[rev-vdW-DF2] SnHfTe₃S (No. 2) (remark: doubtful: it includes the strain energy of another functional's geometry): HfSnS₄–HfSnTe₄ mixing energy (C2/m endmembers as reference) = -3.318 meV atom⁻¹